## M-phase (P21/c) ZrO2 (001) film with 6 layers of metal ions and vacuum on both sides, unpassivated slab, 2×1 in-plane supercell, 1 La in place of Zr and 1 H interstitial per 54 Å², dopants in the outermost cation plane
r²SCAN on r²SCAN+rVV10 geometries results
remark: the same calculation in r2SCAN+rVV10 missed its lab check
segregation energy E_seg relative to the centre of the film (negative if favourable): -2.196 eV per La